formula & symmetry & method & mean Bader basin volume (Rb) [Å³] & mean Bader basin volume (Ag) [Å³] & mean Bader basin volume (Cr) [Å³] & mean Bader basin volume (Te) [Å³] \\
\hline
RbAgCrTe3 & P21/m & r2SCAN+rVV10 & 28.5 & 20.8 & 12.3 & 39.1 \\